First-principles data

## Ca3 Sb2 in I-43d
r2SCAN results
magnetic moment per atom: 0.0 μB/atom

## tetragonal BiOCl in P4/nmm
HSE06+D3 results
magnetic moment per atom: 0.0 μB/atom

## Na4 O3 Sn1 in P-1
r2SCAN results
magnetic moment per atom: 0.0 μB/atom

## Br1 I2 In1 in P1
r²SCAN+rVV10 results
magnetic moment per atom: 0.0 μB/atom